ordered GaSe$_{0.5}$S$_{0.5}$ (P$\bar{3}$m1) / r2SCAN+rVV10 / magnetization M 0.00 μB/atom
MnIn2F6 (Imma) / r2SCAN+rVV10 / magnetization M 0.00 μB/atom
Pb2P2S6 (P21/c) / r2SCAN+rVV10 / magnetization M 0.00 μB/atom
Mg$_7$Nd$_2$ (R$\bar{3}$m) / r2SCAN+rVV10 (remark: 4f moments left out) / magnetization M 0.00 μB/atom
B$_4$MnVW$_2$ (Imm2) / r2SCAN meta-GGA / magnetization M 0.00 μB/atom
Sc2Mo (P4/nmm) / DFT (PBEsol) / magnetization M 0.00 μB/atom
Cu$_3$GeS$_4$ (I$\bar{4}$2m) / r2SCAN meta-GGA / magnetization M 0.00 μB/atom
Mg6Rh5Cu (Immm) / r2SCAN meta-GGA / magnetization M 0.00 μB/atom
MgInON (Pca21) / HSE06 hybrid DFT / magnetization M 0.00 μB/atom
CaFeV(P2O7)2 (P1) / r2SCAN+U (remark: the magnetic order is undecided) / magnetization M 0.14 μB/atom
Ca$_3$Pd$_4$Y (Pm) / r2SCAN meta-GGA / magnetization M 0.00 μB/atom
Bi$_3$InTe$_4$ (R$\bar{3}$m) / r2SCAN+rVV10 / magnetization M 0.00 μB/atom
BiCa$_2$O$_6$Sc (P2$_1$/c) / HSE06 hybrid DFT / magnetization M 0.00 μB/atom
Ca5Si7 (Cmcm) / vdW-DF-cx / magnetization M 0.00 μB/atom
Al$_7$Cr (Cmmm) / r2SCAN meta-GGA / magnetization M 0.00 μB/atom
BaTe3O7 (P21/c) / r2SCAN meta-GGA / magnetization M 0.00 μB/atom
Ca2Ir2Si2B (C2/m) / r2SCAN meta-GGA / magnetization M 0.00 μB/atom
Rb2HfO3 (Pnma) / r2SCAN meta-GGA / magnetization M 0.00 μB/atom
alpha-BiNbO$_4$ / r2SCANh / magnetization M 0.00 μB/atom
ErNiRu (Imma) / r2SCAN meta-GGA (remark: 4f moments left out) / magnetization M 0.00 μB/atom
AsMgPSn (I2$_1$2$_1$2$_1$) / r2SCAN+rVV10 / magnetization M 0.00 μB/atom
Ca2FeCrO5 (Pnma) / r2SCAN+U / magnetization M 0.00 μB/atom
Br$_3$SrTl (Cmcm) / rev-vdW-DF2 / magnetization M 0.00 μB/atom
B$_2$FeMn$_2$ (P4/mbm) / r2SCAN meta-GGA / magnetization M 1.31 μB/atom